Compound  Symmetry  System  Theory  Remark  Result
Mo2 Re1 S6 Se4 W2  Cm  -  r2SCAN+D3(BJ)  -  cell volume per atom 19.0 A^3/atom
BaSrCa2Pt  P2/m  La substituting for Ca, 1 in 12  PBEsol  -  ΔE_sub -0.02 eV
Au3 Ba2 Sn1 Zn4  P-4m2  neutral interstitial carbon (C_i), 30-atom cell, chemical potentials of the pure elements  BEEF-vdW  doubtful: it includes the strain energy of another functional's geometry  energy of formation 2.75 eV
L12 Pd3Sn  Pm-3m  Y substituting for Sn, 1 in 8  MS1  -  ΔE_sub -1.11 eV